First-principles data

r²SCAN+rVV10 run on Y2PtSe4 (P21/c) finished: calculated bandgap energy = 0.9 eV
r2SCAN meta-GGA run on VN (P-62m) finished: shear modulus of elasticity = 177.9 GPa, elastic modulus = 447 GPa [experimental value: VN (Fm-3m): shear modulus = 159 GPa (isotropic average); VN (NaCl type, Fm-3m): Young's modulus = 357 GPa]
r2SCAN meta-GGA run on Ta24Os5Au3 (P4/mmm) finished: V/N = 17 A^3/atom
r2SCAN meta-GGA run on LiFe4N4(011) surface (P21/m) finished: work function φ = 4.5 eV